Relaxed structures from a DFT study of the gas-phase reaction Mo(cyclo[CH2CHCHCHCHCHCH])(CO)2 + B(OH)(OSiH3)2 → MoH(cyclo[CH2CHCHCHCHCHCH])(OB(OSiH3)2)(CO)2; second reactant: a molecular model of boron's hydroxyl, surface modeled: silica

They can include metastable forms and fragments. Learned potentials proposed many of the starting structures.

The reactants' complex (1 B, 9 C, 15 H, 1 Mo, 5 O and 2 Si atoms, singlet), relaxed in ωB97X-D3(BJ):
33
pbc="F F F"
Mo 0.429 -0.484 0.32
C 0.638 0.037 2.532
H 0.776 1.033 2.962
C -0.715 -0.342 2.323
H -1.468 0.385 2.633
C -1.206 -1.524 1.667
H -2.264 -1.463 1.391
C -0.494 -2.592 1.155
H -1.06 -3.32 0.568
C 0.9 -2.979 1.608
H 0.901 -3.286 2.67
H 1.234 -3.846 1.02
C 1.858 -1.824 1.359
H 2.841 -2.089 0.958
C 1.822 -0.615 2.089
H 2.738 -0.021 2.156
C 1.327 1.161 -0.197
O 1.875 2.14 -0.492
C 1.388 -1.233 -1.251
O 2.026 -1.682 -2.099
O -1.502 -0.178 -0.951
H -1.505 -0.981 -1.488
B -1.123 0.935 -1.724
O -0.693 0.718 -2.994
Si -0.076 1.83 -4.069
H 0.302 1.065 -5.279
H -1.119 2.829 -4.41
H 1.106 2.5 -3.482
O -1.325 2.182 -1.228
Si -1.79 2.769 0.249
H -0.617 2.959 1.13
H -2.444 4.073 -0.012
H -2.761 1.845 0.887
